First-principles data

Calculations on an interstitial H atom near the interface of Al₂O₃ with GaN(0001) (interface 2: Al₂O₃ on the (0001̄) N-terminated face of GaN, site 3.5 Å into the GaN, bonded to 1 N at q = +1, to 3 Ga at q = -1) with TASK (remark: one site in one model; its depth differs with its charge; the same calculation in HSE06 missed its lab check) yield an energy of the +1/-1 transition level relative to the valence-band edge of GaN of 2.60 eV. Calculations on an N dangling bond (backed by two Si and one Ga) near the interface of Si3N4 on the polar faces of GaN (1.1 Å into the amorphous Si3N4 from interface 1, the Ga face, (0001), of GaN against Si3N4) with r2SCAN meta-GGA (remark: one site in one model; one charge is only metastable; the glass itself may hold the carrier; the same calculation in HSE06 missed its lab check) yield an energy of the +1/0 transition level relative to the valence-band edge of GaN of 0.50 eV.